Compound; System; Theory; Remark; Size of the quadrupole coupling C_Q of ¹⁷O (mean over 24 sites) [MHz]; Size of the quadrupole coupling C_Q of ¹⁷O (lowest of 24 sites) [MHz]; Size of the quadrupole coupling C_Q of ¹⁷O (highest of 24 sites) [MHz]; Scatter (1σ) of the size of the quadrupole coupling C_Q of ¹⁷O (over 24 sites) [MHz]; Size of the quadrupole coupling C_Q of ¹⁷O (mean over the 3 sites where it's bonded to 1 Ga and 2 Zn) [MHz]; Size of the quadrupole coupling C_Q of ¹⁷O (mean over the 3 sites where it's bonded to 2 In and 1 Ga) [MHz]
amorphous InGaZnO4 generated with a cooling rate of 270 K/ps; O atom (of those within 4 Å) whose 1s level changes most at an O vacancy holding one H (charge +1); LAK on r2SCAN geometries; "such values missed their lab check; a learned potential made the glass; some sites include a lasting rearrangement of the glass"; 3.69; 0.79; 6.32; 1.53; 3.65; 5.34